{"formula": "amorphous SiO2 with 4.1 OH per nm²", "case": "reaction C10H23Si* + H2O → C10H24OSi + H* at a full inhibitor layer of (dimethylamino)dimethyl(octyl)silane (bound by SiMe2(nOct)(NMe2) + H* → SiC10H23* + C2H7N; 2.8 per nm²), 1.45 nm² cell, gas at 10 Pa", "xc": "transition-state theory on HSE06-D3(BJ)//r2SCAN+rVV10", "remark": "r2SCAN+rVV10 missed its lab check on layers' densities and losses; one patch of a glass that a learned potential made; the reference surface relaxed to a lower form; the slab has a lower form", "log10 of the net turnover frequency in s⁻¹ at 150 °C, neglecting competing reactions": -10.9, "log10 of the net turnover frequency in s⁻¹ at 250 °C, neglecting competing reactions": -8.9, "log10 of the net turnover frequency in s⁻¹ at 350 °C, neglecting competing reactions": -7.6, "log10 of the net turnover frequency in s⁻¹ at 450 °C, neglecting competing reactions": -6.6}
{"formula": "clean Cu(111) surface", "case": "reaction RuO4 → RuO3* + O* at a full inhibitor layer of butyl(dimethylamino)dimethylsilane (bound by SiMe2(nBu)(NMe2) → SiC8H20N* + ½ H2; 1.3 per nm²), less one molecule per cell,, 10 Pa gas pressure, 1.48 nm² cell", "xc": "transition-state theory on r2SCAN+rVV10", "remark": "not checked against measurements; the product can fall back, so it assumes a further step that takes 1 s; with estimated vibrations", "log10 of the net turnover frequency in s⁻¹ at 150 °C, neglecting competing reactions": -3.3, "log10 of the net turnover frequency in s⁻¹ at 250 °C, neglecting competing reactions": -2.6, "log10 of the net turnover frequency in s⁻¹ at 350 °C, neglecting competing reactions": -2.0}
{"formula": "amorphous HfO2 with 6.7 OH/nm²", "case": "reaction [CH3S]* + HfCl4 → Cl* + [CH3S]HfCl3 at a full inhibitor layer of methanethiol (bound by MeSH + OH* → CH3S* + H2O; 3.3 per nm²), 10 Pa gas pressure, 1.19 nm² cell", "xc": "transition-state theory on HSE06-D3(BJ)//r2SCAN+rVV10", "remark": "not checked against measurements; from a constrained structure, not a true saddle; in the adsorbed product the ligand only bridges to the surface; one patch of a glass that a learned potential made; the constraint may raise the top; the products lie above the transition state; with estimated vibrations", "log10 of the net turnover frequency in s⁻¹ at 150 °C, neglecting competing reactions": -2.6, "log10 of the net turnover frequency in s⁻¹ at 250 °C, neglecting competing reactions": 1.5, "log10 of the net turnover frequency in s⁻¹ at 350 °C, neglecting competing reactions": 3.4}
{"formula": "clean Ru(0001) surface", "case": "reaction Hf(NMe2)4 → C8H23HfN4* + H* (by C-H scission; Hf(NMe2)4 = tetrakis(dimethylamido)hafnium) at a full inhibitor layer of benzenethiol (bound by PhSH → C6H5S* + ½ H2; 1.9 per nm²), 10 Pa gas pressure, 1.57 nm² cell", "xc": "transition-state theory on rev-vdW-DF2//r2SCAN+rVV10", "remark": "not checked against measurements; assumes that the H is carried off; the inhibitors move aside, over an unknown barrier; with estimated vibrations", "log10 of the net turnover frequency in s⁻¹ at 150 °C, neglecting competing reactions": -5.6, "log10 of the net turnover frequency in s⁻¹ at 250 °C, neglecting competing reactions": -5.8, "log10 of the net turnover frequency in s⁻¹ at 350 °C, neglecting competing reactions": -5.9}
{"formula": "TiN(100) (clean surface)", "case": "reaction [C3H4F3S]* + Ru(EtCp)2 → EtCp* + [C3H4F3S]Ru(EtCp) (Ru(EtCp)2 = bis(ethylcyclopentadienyl)ruthenium) at a full inhibitor layer of CF3C2H4SH (bound by CF3C2H4SH → C3H4SF3* + ½ H2; 5.6 per nm²), less one molecule per cell,, 10 Pa gas pressure, 1.78 nm² cell", "xc": "transition-state theory on rev-vdW-DF2//r2SCAN+rVV10", "remark": "not checked against measurements; from a constrained structure, not a true saddle; the final products' energy is unknown; with estimated vibrations", "log10 of the net turnover frequency in s⁻¹ at 150 °C, neglecting competing reactions": -71.2, "log10 of the net turnover frequency in s⁻¹ at 250 °C, neglecting competing reactions": -57.8, "log10 of the net turnover frequency in s⁻¹ at 350 °C, neglecting competing reactions": -48.6}
{"formula": "bare W(110)", "case": "reaction SiMe2(tBu)(NMe2) → C8H20NSi* + H* (by C-H scission; SiMe2(tBu)(NMe2) = (tert-butyl)(dimethylamino)dimethylsilane), 1.13 nm² cell, gas at 10 Pa", "xc": "transition-state theory on rev-vdW-DF2//r2SCAN+rVV10", "remark": "this method missed its lab check on sticking probabilities; assumes that the H is carried off", "log10 of the net turnover frequency in s⁻¹ at 150 °C, neglecting competing reactions": 4.1, "log10 of the net turnover frequency in s⁻¹ at 250 °C, neglecting competing reactions": 3.0, "log10 of the net turnover frequency in s⁻¹ at 350 °C, neglecting competing reactions": 2.0, "log10 of the net turnover frequency in s⁻¹ at 450 °C, neglecting competing reactions": 1.3}